Computed values

1. amorphous SiO$_2$ with 4.1×10¹⁴ OH/cm², bis(cyclopentadienyl)cobalt adsorbed on a full inhibitor layer of acetic acid (bound by AcOH + OH* → C2H3O2* + H2O; 3.4 per nm²), less one molecule per cell,, 1.45 nm² cell, gas at 10 Pa: transition-state theory on r²SCAN+rVV10 (remark: not checked against measurements; one patch of a glass that a learned potential made; the slab has a lower form; with estimated vibrations) log10 of the equilibrium fractional coverage by the intact molecule, ignoring reactions (250 °C) -7.2
2. tetragonal (P42/nmc) HfO$_2$ co-doped with Al on 6.25% and Ce on 3.12% of the cation sites, with compensating vacancies on 1.56% of the O sites, stress-free, one quasi-random Hf29Al2CeO63 cell: r²SCAN+rVV10 (remark: the tetragonal cell is distorted, and is tetragonal only on average) effective coordination number of O 3.2, mean bond length of O 2.102 Å
3. second transition state in the aqueous cleavage of the Si-H bond of Si(SiH3)(PH2)(OH)-H (a cluster model of silicon with phosphorus) by HF2⁻, 3 further explicit waters, etchant at 1 mol/L, associative path; at this point: Si-H breaks and H transfer: B3LYP-D4/C-PCM Si-H distance (bond to the leaving group) 1.846 Å, magnitude of the imaginary frequency 214 cm-1
4. neutral Ag atom interacting with a neutral I atom in vacuum, lowest electronic state found, relative to the separate atoms: scalar-relativistic ωB97M-V (remark: not checked against measurements) interaction energy (0.35 Å apart) 9223.3 eV, interaction energy (0.4 Å apart) 6408.8 eV, interaction energy (0.45 Å apart) 4651.9 eV, interaction energy (0.5 Å apart) 3458.9 eV, interaction energy (0.6 Å apart) 1964.3 eV, interaction energy (0.7 Å apart) 1140.8 eV
5. a (110) superlattice of rock-salt SrO and BaO, 2 and 1 cation planes in turn, stress-free, space group Immm: r²SCAN+rVV10 (remark: not checked against measurements) mean bond length of Sr 2.601 Å, shortest bond of Sr 2.532 Å, effective coordination number of Sr 5.9, largest displacement of Sr from its ideal site 0.02 Å, mean bond length of Ba 2.696 Å, shortest bond of Ba 2.641 Å
6. 4H-SiC [P63mc], C on Si's site next to Ti on Si's site, 4H polytype, charge 0, C1 symmetry, local vibrational mode: the 3rd highest of 5 found about its light atoms, in a phonon gap: RPBE at r²SCAN's lattice (remark: its lab check passed, but had no case like this; the defect has a further local mode, which wasn't calculated) harmonic wavenumber 707 cm-1
7. Ru substituting for one Ti atom at a depth of 1.1 Å in Si/Ti-terminated Ti$_5$Si$_3$(0001): r²SCAN+rVV10 on rescaled rev-vdW-DF2 geometries (remark: the same calculation in rev-vdW-DF2 missed its lab check on pure metals; the slab may have a lower magnetic state) substitution energy (Ru taken from solid Ru, Ti returned to solid Ti) -0.17 eV, segregation energy (from the like site 3.8 Å deep, negative if this site is favored) -0.01 eV
8. the reaction CH3CCH* → CH3CC* + H* on Ru(10-11): harmonic transition-state theory on r²SCAN+rVV10//rev-vdW-DF2 (remark: the same calculation in rev-vdW-DF2 missed its lab check on barriers) log10 of the forward rate constant in s⁻¹ (200 °C) 9.2, log10 of the forward rate constant in s⁻¹ (300 °C) 10.0, log10 of the forward rate constant in s⁻¹ (400 °C) 10.5, log10 of the backward rate constant in s⁻¹ (300 °C, per site at unit coverages) 5.1, log10 of the reaction probability per collision from the gas (300 °C) 0.0
9. clean tungsten (110) surface, reaction [C5H4N]* + Hf(NEtMe)4 → NEtMe* + [C5H4N]Hf(NEtMe)3* (Hf(NEtMe)4 = tetrakis(ethylmethylamido)hafnium) at a full inhibitor layer of pyridine (bound by pyridine → C5H4N* + ½ H2; 4.7 per nm²), less one molecule per cell,, 1.48 nm² cell, gas at 10 Pa: transition-state theory on rev-vdW-DF2//r²SCAN+rVV10 (remark: not checked against measurements; from a constrained structure, not a true saddle; with estimated vibrations) log10 of the rate constant of the reaction from the adsorbed state in s⁻¹ (250 °C) -16.1
10. Σ11 (332)[1-10] symmetric tilt grain boundary in rock-salt MgO: DFT-r2SCAN shortest Mg-Mg distance 2.65 Å, shortest Mg-O distance 1.89 Å, shortest O-O distance 2.67 Å
11. host Zn-O bond close to the interface of an amorphous HfO$_2$ film on amorphous InGaZn$_4$O$_7$, 1.9 Å into the amorphous InGaZn4O7 from interface 2, total charge 0, reaction: Zn-O + H2 → Zn-H + H-O: RPBE (remark: one path at one site in one model; may include a change elsewhere in the stack; not checked against measurements) forward barrier 0.78 eV, reverse barrier 0.26 eV, reaction energy (final less initial state) 0.53 eV
12. reduced-density amorphous InGaZnO$_4$ (ρ = 5.53 g cm⁻³), O atom (bonded to 2 Ga and 1 Zn at 1.82 to 1.96 Å), defect-free, quenched sample 8: r²SCAN with semicore states (remark: such values missed their lab check; a learned potential made the glass) quadrupole coupling C_Q of ¹⁷O 4.32 MHz
13. AlN:In (33.3 cat%), layered hexagonal structure with the layers fixed flat, clamped to the wurtzite phase's (0001) plane at +3% biaxial strain, one quasi-random Al32In16N48 cell: DFT (LDA) (remark: not checked against measurements) lattice constant a 3.316 Å, lattice constant c 4.614 Å
14. a-Al$_2$O$_3$ with OH coverage of 7.2 nm⁻², surface Al atom (bonded to 4 O; 3.0 Å below the adsorbate-free surface's top heavy atom) beside reacted Hf(NEtMe)4 (turned into C12H33HfN4 (with H from the slab, on O)), coverage 0.45 per nm²: HSE06 ΔSCF on r²SCAN+rVV10 geometries (remark: its lab check passed, but had no case like this; one small patch, and a learned potential made the glass; the surface is metastable, as it has a lower form; its calibration, in a metal, may not carry over; other products may be lower) core-level Al 2p3/2 binding energy (from the vacuum level of the adsorbate-free surface, calibrated to one measured line) 79.27 eV
15. surface reaction CH$_3$C(O)CHC(CH$_2$)O_ads → CH$_2$C(O)CHC(CH$_2$)O_ads + H_ads on NiSi(010) terminated by both Ni and Si atoms (axis convention b < a < c): harmonic transition-state theory on RPBE//rev-vdW-DF2 log10 of the forward rate constant in s⁻¹ (200 °C) 2.3, log10 of the forward rate constant in s⁻¹ (300 °C) 4.1, log10 of the forward rate constant in s⁻¹ (400 °C) 5.4, log10 of the backward rate constant in s⁻¹ (300 °C, per site at unit coverages) 5.3
16. amorphous oxide of Ga and Zn in the atomic ratio 1:1, Ga atom (neighbours O at 1.83, 1.83 and 1.84 Å; H at 1.63 Å; nearest metal Ga at 2.79 Å; 1.63 Å from the defect) at an O vacancy holding one H (charge +1; as H on metal; the missing O was bonded to 2 Ga and 2 Zn; nearest metals Ga at 1.8 Å, Zn at 2.0 Å, Ga at 2.5 Å, Zn at 2.7 Å and Zn at 2.9 Å): LAK on r²SCAN geometries (remark: such values missed their lab check; a learned potential made the glass) quadrupole coupling C_Q of ⁷¹Ga -16.4 MHz, field-gradient asymmetry η 0.44